With GGA-PBEsol, we obtain for the indium gallium aluminum nitride In2GaAlN4 (space group I-4, No. 82) a mean electron mass of 0.12 electron masses.
With r²SCAN, we obtain for the sodium yttrium bismuth oxide NaYBi2O6 (space group R3, No. 146) a mean electron mass of 0.56 electron masses.
Calculations on the cesium silver rhodium chloride Cs2AgRhCl6 (space group Fm-3m, No. 225) with r²SCAN yield a mean electron mass of 0.46 electron masses.
With SCAN+rVV10, we obtain for NaBO2 (space group I-42d, No. 122) a mean electron mass of 0.55 electron masses.
Calculations on CsOsF6 (space group R-3m) with r²SCAN (remark: doubtful) yield a mean electron mass of 5.71 electron masses.
With PBEsol+D3(BJ), we obtain for PbHg4S4Se (space group R3m, No. 160) (remark: doubtful: the gap is so narrow that the bands may be inverted) a mean electron mass of 0.06 electron masses.
Calculations on H2As2ZrO6 (space group P-3, No. 147) with DFT-LDA yield a mean electron mass of 1.13 electron masses.
With optB88-vdW, we obtain for the barium oxide BaO3 (space group Aea2, No. 41) a mean electron mass of 1.41 electron masses.
Calculations on the gallium aluminum nitride Ga2Al5N7 (space group R3m, No. 160) with r²SCAN (remark: doubtful) yield a mean electron mass of 0.30 electron masses.
Calculations on Sr2MgN6C6O6 (space group R-3, No. 148) with r²SCAN (remark: doubtful) yield a mean electron mass of 1.87 electron masses.
Calculations on Ca4Si2SeS7 (space group Pm) with r2SCAN+D3(BJ) (remark: doubtful) yield a mean electron mass of 1.02 electron masses.
Calculations on the potassium zinc indium selenide KZn2InSe4 (space group I222, No. 23) with GGA-PBEsol yield a mean electron mass of 0.22 electron masses.
Calculations on Cs3TaO2S2 (space group Imm2, No. 44) with GGA-PBEsol yield a mean electron mass of 0.55 electron masses.
With DFT-LDA, we obtain for RbMgH2F (space group P4/mmm, No. 123) a mean electron mass of 0.39 electron masses.
Calculations on the tantalum iridium germanide TaIrGe (space group F-43m, No. 216) with r²SCAN yield a mean electron mass of 0.28 electron masses.
Calculations on CaHe2TiF6 (space group Fm-3m, No. 225) with GGA-PBEsol (remark: doubtful) yield a mean electron mass of 4.24 electron masses.
With GGA-PBEsol, we obtain for the zinc cadmium bromide ZnCdBr4 (space group P2221, No. 17) a mean electron mass of 0.35 electron masses.
Calculations on the silver niobium selenide Ag3NbSe4 (space group P-43m, No. 215) with r²SCAN yield a mean electron mass of 1.22 electron masses.
With GGA-PBEsol, we obtain for BaSWO6 (space group P3, No. 143) a mean electron mass of 1.45 electron masses.
Calculations on MgZnSi2Sb4 (space group I-4, No. 82) with DFT-LDA yield a mean electron mass of 0.15 electron masses.
With TM, we obtain for the magnesium lead sulfide MgPb3S4 (space group C2/m, No. 12) a mean electron mass of 0.26 electron masses.
With mBEEF, we obtain for Y2OS2 (space group Ibam, No. 72) a mean electron mass of 0.45 electron masses.
With DFT-LDA, we obtain for K2PI5 (space group I4mm, No. 107) a mean electron mass of 0.41 electron masses.
Calculations on the zinc cadmium phosphide ZnCdP4 (space group Pc, No. 7) with r²SCAN yield a mean electron mass of 0.55 electron masses.